{"compound": "O12SnV4", "space_group": "No. 5", "method": "DFT-r2SCAN", "electronic contribution to the dielectric constant": 3.78, "frequency of the lowest-lying optical mode [cm-1]": 70, "max. Gamma-point phonon frequency (incl. LO/TO splitting) [cm-1]": 1075, "largest principal refractive index": 2.07, "maximum principal value of the vanadium Born effective charge tensor [e]": 5.88}
{"compound": "Li2MgGeO4", "space_group": "Pmn21", "method": "r2SCANh", "electronic contribution to the dielectric constant": 2.73, "lowest Γ-point optical vibrational wavenumber [cm-1]": 126, "max. Gamma-point phonon frequency (incl. LO/TO splitting) [cm-1]": 844}
{"compound": "Ni4O8Sr", "space_group": "No. 166", "method": "HSE06, on the structure from r2SCAN+U", "electronic contribution to the dielectric constant": 5.83}
{"compound": "Cu2GeMgSe4", "space_group": "No. 121", "method": "DFT-r2SCAN", "electronic contribution to the dielectric constant": 9.51, "frequency of the lowest-lying optical mode [cm-1]": 60, "max. Gamma-point phonon frequency (incl. LO/TO splitting) [cm-1]": 303, "largest principal refractive index": 3.24, "⟨Z*⟩(Ge) [e]": 2.61}
{"compound": "AlCdSbTe", "space_group": "No. 160", "method": "HSEsol", "electronic contribution to the dielectric constant": 8.73, "lowest Γ-point optical vibrational wavenumber [cm-1]": 27, "max. Gamma-point phonon frequency (incl. LO/TO splitting) [cm-1]": 328}
{"compound": "pseudowollastonite-type BaGeO3", "method": "r2SCANh", "electronic contribution to the dielectric constant": 2.82, "lowest Γ-point optical vibrational wavenumber [cm-1]": 65, "max. Gamma-point phonon frequency (incl. LO/TO splitting) [cm-1]": 884}
{"compound": "chalcopyrite CuGaTe2", "space_group": "No. 122", "method": "r2SCANh", "electronic contribution to the dielectric constant": 9.94, "lowest Γ-point optical vibrational wavenumber [cm-1]": 60, "max. Gamma-point phonon frequency (incl. LO/TO splitting) [cm-1]": 221, "measured": "electronic permittivity = 8 (chalcopyrite, from refractive index squared)"}
{"compound": "Cs2Hf2O5", "space_group": "No. 12", "method": "r2SCAN0", "electronic contribution to the dielectric constant": 2.99, "lowest Γ-point optical vibrational wavenumber [cm-1]": 39, "max. Gamma-point phonon frequency (incl. LO/TO splitting) [cm-1]": 840}
{"compound": "AgGaS5Zn3", "space_group": "No. 1", "method": "DFT-HSE06", "electronic contribution to the dielectric constant": 5.33, "lowest Γ-point optical vibrational wavenumber [cm-1]": 50, "max. Gamma-point phonon frequency (incl. LO/TO splitting) [cm-1]": 385}
{"compound": "ordered Mg0.25Zn0.75S", "space_group": "No. 215", "method": "HSEsol", "electronic contribution to the dielectric constant": 4.86, "lowest Γ-point optical vibrational wavenumber [cm-1]": 93, "max. Gamma-point phonon frequency (incl. LO/TO splitting) [cm-1]": 402}
{"compound": "anatase-type O2Zr", "space_group": "No. 141", "method": "DFT-HSE06", "electronic contribution to the dielectric constant": 3.85, "lowest Γ-point optical vibrational wavenumber [cm-1]": 140, "max. Gamma-point phonon frequency (incl. LO/TO splitting) [cm-1]": 798, "measured": "O2Zr (phase not stated): electronic permittivity = 4.8 (from refractive index squared)"}
{"compound": "LuO9P3", "space_group": "No. 9", "method": "DFT-r2SCAN", "electronic contribution to the dielectric constant": 2.51}
{"compound": "Hg2WO4", "space_group": "C2/c", "method": "r2SCANh", "electronic contribution to the dielectric constant": 5.29, "lowest Γ-point optical vibrational wavenumber [cm-1]": 45, "max. Gamma-point phonon frequency (incl. LO/TO splitting) [cm-1]": 939}
{"compound": "Ba2O5Sc2", "space_group": "No. 46", "method": "PBE0", "electronic contribution to the dielectric constant": 3.72, "lowest Γ-point optical vibrational wavenumber [cm-1]": 83, "max. Gamma-point phonon frequency (incl. LO/TO splitting) [cm-1]": 736}
{"compound": "Ba5O13V3", "space_group": "No. 176", "method": "HSE06, on the structure from r2SCAN", "electronic contribution to the dielectric constant": 3.17}
{"compound": "BiGa2S4", "space_group": "No. 126", "method": "HSEsol", "electronic contribution to the dielectric constant": 6.42, "lowest Γ-point optical vibrational wavenumber [cm-1]": 33, "max. Gamma-point phonon frequency (incl. LO/TO splitting) [cm-1]": 411}